Task: estimate the rev-vdW-DF2 result for the reaction dmap* + HI* → Hdmap* + I* on Cu(111) (Hdmap: 1-dimethylamino-2-propanol, dmap: 1-dimethylamino-2-propoxide) (remark: a lower path, on which other bonds change too, may exist).
Answer: TS I···H distance (bond cleavage) 1.65 Å, O-H bond length in the transition state (forming bond) 2.92 Å, abs(ν_imag) at the TS, rigid slab 142 cm⁻¹, Q_ads^TS (Bader, net) -0.50 e and ZPE correction to the forward barrier -0.03 eV

Q: What does rev-vdW-DF2 give for the reaction HI* → H* + I* on Ru(0001) precovered with 1.3 dmpd per nm² (1.59 nm² cell, dmpd: 2,4-dimethylpentadienyl) (remark: the saddle is mainly another motion than the bond's breaking)?
A: The TS I···H distance (bond cleavage) is 1.77 Å, the abs(ν_imag) at the TS, rigid slab is 514 cm⁻¹, the Q_ads^TS (Bader, net) is 0.03 e and the ZPE correction to the forward barrier is -0.03 eV.

Q: What does rev-vdW-DF2 give for HI_ads → H_ads + I_ads on Ni₂Al₃(101̄1), Al-terminated (remark: the saddle is mainly another motion than the bond's breaking)?
A: The TS I···H distance (bond cleavage) is 1.71 Å, the abs(ν_imag) at the TS, rigid slab is 62 cm⁻¹, the Q_ads^TS (Bader, net) is -0.23 e and the ZPE correction to the forward barrier is -0.02 eV.